First-principles data

Crystal	Case	Functional	Remark	NQCC C_Q for ¹⁷O [MHz]	EFG asymmetry parameter η
amorphous InGaZnO4 (cooled at 3 K/ps)	O atom (bonded to 2 Ga and 2 Zn at 1.93 to 2.06 Å), defect-free, quenched sample 4	DFT (r2SCAN)	such values missed their lab check; a learned potential made the glass	3.12	0.60
amorphous indium gallium zinc oxide with an atomic ratio of In:Ga:Zn = 2:1:1	O atom (bonded to 3 In; 3.77 Å from the defect) at interstitial H (charge +1; as a hydroxyl; nearest metals In at 2.7 Å, In at 2.7 Å, In at 2.8 Å, In at 3.2 Å and Ga at 3.4 Å)	DFT (r2SCAN)	such values missed their lab check; a learned potential made the glass	5.42	0.43